First-principles data

1. transition state for the gas-phase silylation reaction CuI + Si$_{2}$H$_{6}$ → Cu(SiH$_{3}$) + SiH$_{3}$I, reaction path with 2S+1 = 1: ωB97X-D3(BJ) r_Cu–I (breaking bond) 2.41 Å, Cu-I Mayer bond order (breaking bond) 0.81, d(Si–Si) of the breaking bond 3.16 Å, Si-Si Mayer bond order (breaking bond) 0.16, length of the developing copper–silicon bond 2.28 Å, forming-bond Cu-Si Mayer BO 0.82